Computed values

Q: What does r2SCAN+rVV10 shifted to the HSE06 gap give for Na2CO3·10H2O (Cc)?
A: The refractive index at 589 nm (along b) is 1.43, the refractive index at 589 nm (at 41° from a) is 1.45 and the refractive index at 589 nm (at 16° from c) is 1.46.
Experimentally, it has a refractive index of 1.425 (monoclinic, single value).

Task: estimate the r2SCAN shifted to the HSE06 gap result for CuAuNb2S4 (P-3m1).
Answer: refractive index at 589 nm (across c) 4.74 and refractive index at 589 nm (along c) 4.18

Q: What does r2SCAN shifted to the HSE06 gap give for chalcopyrite magnesium silicon phosphide (I-42d)?
A: The refractive index at 589 nm (across c) is 2.99 and the refractive index at 589 nm (along c) is 3.04.

Q: What does r2SCAN shifted to the HSE06 gap + spin-orbit coupling give for F6Fr2Th (Immm)?
A: The refractive index at 589 nm (along a) is 1.54, the refractive index at 589 nm (along b) is 1.54 and the refractive index at 589 nm (along c) is 1.55.

Task: estimate the r2SCAN+rVV10 shifted to the HSE06 gap result for CsCu2Sc3Te6 (C2/m).
Answer: refractive index at 589 nm (along b) 3.47, refractive index at 589 nm (at 6° from c) 3.75 and refractive index at 589 nm (nearly perpendicular to the bc plane) 4.23

Task: estimate the r2SCAN+rVV10 shifted to the HSE06 gap result for AgGaGeSe4 (I-4).
Answer: refractive index at 589 nm (across c) 3.00 and refractive index at 589 nm (along c) 2.95

Task: estimate the r2SCAN+rVV10 shifted to the HSE06 gap result for BaK2Se4U (P2/m).
Answer: refractive index at 589 nm (at 32° from c) 2.09, refractive index at 589 nm (at 14° from a) 2.28 and refractive index at 589 nm (along b) 2.28

Q: What does r2SCAN+rVV10 shifted to the HSE06 gap give for C10H11BrO3 (Cc)?
A: The refractive index at 589 nm (at 47° from a) is 1.63, the refractive index at 589 nm (along b) is 1.84 and the refractive index at 589 nm (at 31° from c) is 1.86.